Within r2SCAN+rVV10, Ca incorporated on the Mg sublattice (CaMg) in ordered Mg₀.₅Zn₀.₅Se [P4̄m2] (ordered alloy) is found to have a shortest Ca–Se separation, defect charge 0 of 2.77 Å and a distance of the Ca atom from the lattice site, charge 0 of 0.01 Å.